First-principles data

Task: estimate the RPBE result for oxygen vacancy (V_O) close to the interface between amorphous HfO2 and amorphous SiO2 (model 2) (1.8 Å into the amorphous HfO2 from interface 1, total charge 0, reaction: among the atoms of the O vacancy + H2, a step that breaks Hf-O, Hf-O, Hf-H, Hf-H, Hf-O and Hf-O and forms Hf-H, Hf-H, Hf-O and Hf-H) (remark: one path at one site in one model; a more direct path may be much lower; not checked against measurements).
Answer: forward barrier 0.43 eV and reverse barrier 1.01 eV

Q: What does HSE06 ΔSCF on r²SCAN+rVV10 geometries give for a Hf atom (bonded to 4 N, and to F of the surface) of intact adsorbed Hf(NEtMe)4 on fluorinated monoclinic HfO2(-111) surface (18.3 F/nm²) (adsorbed at an areal density of 0.76/nm²) (remark: not checked against measurements; the surface is metastable, as it has a lower form; a bond of the surface opens; less sure for a transition metal in a compound)?
A: The core-level Hf 4f7/2 binding-energy shift (relative to Hf bonded to 4 N in gaseous Hf(NEtMe)4) is 1.52 eV.

Task: estimate the HSE06 result for regular Ge-Ge bond near the GeO2/Ge(001) interface (0.8 Å into the Ge from interface 2, at a site bonded to 3 Ge + 1 O) (remark: one site in one model; shallow levels aren't counted).
Answer: stable charge across the gap of Ge 0.00 e

Q: What does RPBE//rev-vdW-DF2 give for the reaction 5/2 ZrBr4(g) + Si2Cl6(g) + 5 H2(g) → ZrSi2(s) + 3/2 ZrCl4(g) + 10 HBr(g) (remark: this method missed its lab check, putting depositions too far uphill)?
A: The electronic reaction energy is 7.70 eV, the reaction free energy with each gas at 1 bar (200 °C) is 5.43 eV, the reaction free energy with each gas at 1 bar (300 °C) is 4.99 eV and the reaction free energy with each gas at 1 bar (400 °C) is 4.57 eV.

Task: estimate the ωB97M-V/SMD//B3LYP-D4 result for the silicon nitride wet-etch step in which aqueous HF with H3PO4 breaks the Si-N bond of the model cluster Si(OH)3-NHSi(OH)3 (3 extra explicit H2O, [preassociated etchant] = 1 M, associative mechanism) (remark: this method missed its lab check; the change with temperature is unreliable; rough, as its top isn't a saddle; ωB97M-V's Si-N barriers are far below those from measured etch rates).
Answer: Gibbs energy barrier at 80 °C (largest rise from the reactants or any minimum reached first) 40.6 kJ/mol, log10 of the Eyring rate per bond in s⁻¹ (80 °C, 1 mol/L of preassociated etchant) 6.9, Gibbs energy barrier at 160 °C (largest rise from the reactants or any minimum reached first) 59.7 kJ/mol and log10 of the Eyring rate per bond in s⁻¹ (160 °C, 1 mol/L of preassociated etchant) 5.8

Q: What does r2SCAN give for an O atom (bonded to 1 Ga and 2 Zn; 3.58 Å from the defect) at an O vacancy (charge 0; the missing O was bonded to 4 Zn; nearest metals Zn at 1.5 Å, Zn at 1.6 Å, Zn at 1.9 Å, Zn at 2.2 Å and Zn at 3.1 Å) in a-Ga-Zn-O (cation ratio Ga:Zn = 1:2) (remark: not checked against measurements; a learned potential made the glass; with the core hole its sign may differ)?
A: The initial-state O 1s binding-energy shift (relative to its element's mean in the defect-free film) is -0.15 eV and the initial-state O 1s binding-energy shift (relative to the same atom without the defect) is 0.00 eV.

Q: What does r²SCAN+rVV10 give for the etch step (*Ge)Ge(OH)3 + H2O(g) → *GeH + Ge(OH)4(g) (H2O breaking the last Ge-Ge back bond) on (111) surface of germanium with every outermost atom terminated by a single hydrogen atom (supercell cross-section 1.25 nm²) (remark: so low a frequency is only rough)?
A: The lower bound on the transition state's imaginary frequency is 105 cm-1.

Task: estimate the r²SCAN+rVV10 result for the reaction Cl* + H* → HCl(g) (recombinative desorption) at two bonded surface atoms (Al-Cl and Sb-H) on AlSb (110) surface, otherwise clean (periodic surface cell, 1.61 nm²).
Answer: zero-point correction to the activation barrier -0.09 eV and zero-point correction to the reaction energy (to the separated products) -0.03 eV

Task: estimate the r²SCAN+rVV10 result for a surface Ru atom (bonded to 9 Ru, and to C of the adsorbate; level with the adsorbate-free surface's top heavy atom) beside reacted Ru(EtCp)2 (rearranged) on adsorbate-free Ru (0001) facet (adsorbed at an areal density of 0.99/nm²) (remark: other products may be lower).
Answer: shortest bond length Ru-Ru 2.58 Å, longest bond length Ru-Ru 2.75 Å and bond length Ru-C (to the adsorbate) 2.19 Å

Task: estimate the r²SCAN ΔSCF result for an O atom (neighbours In at 2.09 Å (which has 5 O), In at 2.10 Å (5 O), In at 2.23 Å (6 O); 2.7 Å from the defect) at an O vacancy holding one H (charge +1; as H on metal; the missing O was bonded to 2 In and 1 Ga; nearest metals Ga at 2.0 Å, In at 2.1 Å, In at 2.2 Å, In at 3.4 Å and In at 3.6 Å) in a-In-Ga-O (cation ratio In:Ga = 2:1) (remark: not checked against measurements; a learned potential made the glass; includes a lasting rearrangement of the glass; without the cell's charged background, about 0.2 eV higher per unit of positive charge).
Answer: core-level O 1s binding-energy shift (relative to its element's mean in the defect-free film) -0.25 eV

Q: What does r2SCAN give for interstitial O near the interface of Al2SiO5 on GaN(0001) (3.1 Å into the amorphous Al2SiO5 from interface 2, the N face, (000-1), of GaN against Al2SiO5, bonded to 1 Al + 1 O at charge +1, bonded to 1 Al + 1 Si at charge -2) (remark: one site in one model; includes a wider rearrangement of the stack; the defect moves or rebonds away from this site; the same calculation in HSE06 missed its lab check)?
A: The transition level above valence band of GaN (0/-2) is 1.18 eV.

Task: estimate the HSE06 result for Ca on La's site next to interstitial H in rhombohedral LaAlO3 (R-3c) (in its lowest form at each charge) (remark: rough, as the host's stress is far from linear; the pair may not be bound; not checked against measurements).
Answer: transition level above the valence band top at a hydrostatic volume change of -1.5% (0/-2) 4.619 eV, transition level above the valence band top at a hydrostatic volume change of +1.5% (0/-2) 4.547 eV and transition level above the valence band top at +2% biaxial strain in the (001) plane (0/-2) 4.493 eV

Q: What does r2SCAN give for a Zn atom (neighbours O at 1.88, 1.92 and 2.03 Å; nearest metal Zn at 2.64 Å; 1.77 Å from the defect) at an O vacancy with one H 2.3 Å away (charge 0; as H on metal; the missing O was bonded to 1 In and 3 Zn; the metals nearest to the vacant site are Zn at 1.7 Å, Zn at 1.8 Å, Zn at 1.8 Å, In at 2.3 Å and Ga at 3.6 Å) in amorphous 1:1:4 indium-gallium-zinc oxide (remark: not checked against measurements; a learned potential made the glass; it may ionize in a larger cell; the isotropic part lacks core polarization; this form is never the stable one in HSE06)?
A: The isotropic ⁶⁷Zn hyperfine coupling is 123 MHz, the principal ⁶⁷Zn hyperfine value (smallest in size) is 112 MHz, the principal ⁶⁷Zn hyperfine value (middle in size) is 116 MHz and the principal ⁶⁷Zn hyperfine value (largest in size) is 142 MHz.

Task: estimate the r2SCAN result for interstitial O in hexagonal La2O3 (P-3m1) (net spin 0 μB at charge 0 and 1 μB at charge -1, in a metastable form at charge 0) (remark: one charge is never the lowest (negative U); one vibration describes it poorly; from an extrapolated curve; such barriers missed their lab check, and real ones can be far lower).
Answer: classical capture barrier from the configuration-coordinate curves (electron capture at charge 0) 0.06 eV and Marcus capture barrier (electron capture at charge 0) 0.00 eV

Task: estimate the r2SCAN result for a Zn atom (with a share of the trapped electrons; neighbours O at 1.97 and 2.09 Å; nearest metal Ga at 2.42 Å; 1.5 Å from the defect) at an O vacancy with one H 3.4 Å away (charge -1; as H on metal; the missing O was bonded to 1 Ga and 3 Zn; the metals nearest to the vacant site are Zn at 1.5 Å, Ga at 1.6 Å, Zn at 2.8 Å, Zn at 3.3 Å and Zn at 3.4 Å) in amorphous 1:1:2 indium-gallium-zinc oxide (remark: such values missed their lab check; a learned potential made the glass; metals trap two of the electrons, and in HSE06 such forms are almost never as stable as charge +1).
Answer: quadrupole coupling C_Q of ⁶⁷Zn 42.7 MHz and field-gradient asymmetry η 0.51

Task: estimate the RPBE//rev-vdW-DF2 result for the SiH3CH3* → CH3* + SiH3* step on a mixed Co/Si-terminated CoSi(100) slab carrying 1.3 co-adsorbed iPr-amd per nm² (1.56 nm² cell, iPr-amd: N,N'-diisopropylacetamidinate) (remark: the barrier may be too high, as the path starts above the reactants' lowest state; the clean surface was searched harder than the layer; the clean surface's cell may differ in width; the clean surface's value is doubtful).
Answer: energy of the transition state less that on the clean surface, both relative to the gas 0.65 eV